DFT results

| Formula | Space group | Case | Theory | Remark | Result |
|---|---|---|---|---|---|
| tantalum indium sulfide TaInS2 | P-6m2, no. 187 | +2.4% uniaxial strain along [0001] | r2SCAN meta-GGA | - | ρph(300 K) along c 64.74 μΩ·cm; electron mean free path λ (300 K) 5.529 nm |
| TiIrCuGa | F-43m | - | HSE06 hybrid DFT | doubtful: it includes the strain energy of another functional's geometry | formation energy from the elements -0.62 eV per atom |